{"formula": "α-quartz silicon(IV) oxide", "case": "complex formed by a vacant Si site and an interstitial H atom, net spin 1 μB at charge -2 and 0 μB at charge -3, in a metastable form at charge -2", "xc": "DD-r²SCAN", "remark": "one charge is never the lowest (negative U); an unsure charge correction; such values missed their lab check", "PL band width W(0 K) for electron capture by the -2 state [eV]": 0.69, "emission linewidth at 0 K for hole capture by the -3 charge state [eV]": 0.68}
{"formula": "NH3* + O* → NH2* + OH* step on the (110) surface of RuAl with mixed Al/Ru termination", "xc": "RPBE//rev-vdW-DF2", "remark": "not checked against measurements", "reaction energy E_rxn, non-interacting separate adsorbates [eV]": 0.47}
{"formula": "a free-standing (101) film of 8 cation layers cut from polar orthorhombic (Pca21) Hf0.5Zr0.5O2", "case": "polar axis c, Hf and Zr in alternate planes, with 1 HF taken up on each face per 37 Å² cell", "xc": "one-shot HSE06 on r²SCAN+rVV10 orbitals and geometries", "remark": "not checked against measurements", "polymorph energy of the bulk from which the slab was cut, measured from the monoclinic (P21/c) bulk [meV per cation]": 66.1}
{"formula": "a-InZnO (In:Zn = 1:2)", "case": "Zn atom (bonded to 4 O; 2.46 Å from the defect) at interstitial H (charge +1; as a hydroxyl; nearest metals Zn at 2.4 Å, Zn at 2.4 Å, Zn at 2.5 Å, Zn at 2.6 Å and In at 2.6 Å)", "xc": "LAK on r²SCAN geometries", "remark": "such values missed their lab check; a learned potential made the glass", "QCC C_Q for Zn-67 [MHz]": -21.6}
{"formula": "bixbyite diindium trioxide", "sg": "Ia-3", "case": "complex formed by Si replacing In and interstitial O, charge +2, C1 symmetry, atom: the defect's O, with 1 O and 1 Si as neighbours", "xc": "r2SCAN", "valence angle ∠(O–O–Si) [degrees]": 118}
{"formula": "reaction 3 WOF4(g) + 1/2 chd(g) → W(s) + 2 WF6(g) + 3 CO(g) + 2 H2(g)", "case": "chd: 1,3-cyclohexadiene", "xc": "RPBE//rev-vdW-DF2", "remark": "this method missed its lab check, putting depositions too far uphill", "ZPE-uncorrected reaction energy (electronic energies only) [eV]": 5.79, "reaction free energy ΔG(T = 200 °C, pi = 1 bar for each gas) [eV]": 3.08, "reaction free energy ΔG(T = 300 °C, pi = 1 bar for each gas) [eV]": 2.62, "reaction free energy ΔG(T = 400 °C, pi = 1 bar for each gas) [eV]": 2.16}
{"formula": "MgO", "sg": "Fm-3m", "case": "B on Mg's site next to B on Mg's site, charge -1, spin 1/2, about C2v symmetry, nucleus: O with 1 B at 1.50 Å and 5 Mg at 2.10 to 2.24 Å, 1.5 Å from the atom with the most spin, mean of 2 alike", "xc": "r²SCAN on HSE06 geometries", "¹⁷O quadrupole coupling constant [MHz]": -3.79, "Voronoi atomic spin population ρ [electrons]": 0.032}
{"formula": "borophosphosilicate glass with three B and two P to 14 Si (modelled as Si28B6P4O75)", "case": "reaction P=O + HCl → P(Cl)-OH of one molecule with one P=O bond, at one 1.45 Å bond picked as typical, with the attacked P bonded to O at 1.45, O at 1.56, O at 1.56 and O at 1.58 Å, and the double bond's O to 1 P", "xc": "transition-state theory on r²SCAN+rVV10", "remark": "not checked against measurements; the glass is a bond-switching model; rough, as the saddle's unstable mode wasn't resolved; includes a lasting rearrangement of the glass; no tunnelling or back reaction", "decadic logarithm of the rate in s⁻¹, normalised per bond, with the dissolved molecules in equilibrium with 1 bar of gas at 400 °C": -1.6, "decadic logarithm of the rate in s⁻¹, normalised per bond, with the dissolved molecules in equilibrium with 1 bar of gas at 900 °C": 1.4}
{"formula": "amorphous In-Ga-Zn oxide (In:Ga:Zn = 1:3:6)", "case": "O atom (neighbours Ga at 1.81 Å (which has 4 O), Zn at 1.90 Å (4 O), Zn at 1.97 Å (4 O); 2.46 Å from the defect) at an O vacancy (charge 0; the missing O was bonded to 2 Ga and 2 Zn; nearest metals Ga at 1.5 Å, Zn at 1.6 Å, Zn at 2.3 Å, Ga at 2.7 Å and Ga at 3.5 Å), 1 eV broadening, energy scale calibrated to ZnO's measured peak", "xc": "r²SCAN with a full core hole", "remark": "not checked against measurements; a learned potential made the glass", "O K-edge absorption cross section at the 1st of 4 peaks [Mb]": 0.57, "O K-edge XAS peak cross-section (peak 2 of 4) [Mb]": 1.22, "maximum cross-section of the 3rd of 4 peaks in the O K-edge absorption spectrum [Mb]": 1.07, "O K-edge XAS peak cross-section (peak 4 of 4) [Mb]": 0.52}
{"formula": "splitting of SiH3SiH2SiH2* into SiH3SiH2* and SiH2* on the (010) face of NiSi terminated by nickel and silicon (b the shortest axis, c the longest)", "xc": "r²SCAN+rVV10//rev-vdW-DF2", "remark": "the same calculation in rev-vdW-DF2 missed its lab check; an adsorbate has partly split; the barrier may be far too high, as the path may not begin at the reactant's lowest pose", "activation energy (Ea) relative to the adsorbed reactant state [eV]": 0.69}
{"formula": "bare Ta(110)", "case": "reaction AlHMe2 → AlMe2* + H* (dissociative adsorption), 1.23 nm² cell", "xc": "r²SCAN+rVV10", "remark": "not checked against measurements", "reaction energy relative to the separated reactants [eV]": -3.38}
{"formula": "reaction 19 Mo2N(s) + MoH2Cp2(g) → 10 Mo2C(s) + 19 MoN(s) + 6 H2(g)", "xc": "optB88-vdW//rev-vdW-DF2", "remark": "this method missed its lab check, putting depositions too far uphill", "ZPE-uncorrected reaction energy (electronic energies only) [eV]": -7.01, "reaction free energy ΔG(T = 200 °C, pi = 1 bar for each gas) [eV]": -9.84, "reaction free energy ΔG(T = 300 °C, pi = 1 bar for each gas) [eV]": -10.17, "reaction free energy ΔG(T = 400 °C, pi = 1 bar for each gas) [eV]": -10.50}